Simulation summary

1. substitutional F at the O site in low-density amorphous InGaZnO4 (ρ = 5.53 g/cm³), O site originally coordinated by Ga (1.85 Å) and two Zn (1.87 and 1.97 Å): r²SCAN (remark: a learned potential made the glass; not checked against measurements; one site in one model; in a larger cell the conduction band may take its electrons; includes a lasting rearrangement of the glass) E_CBM - E(-/+) -1.03 eV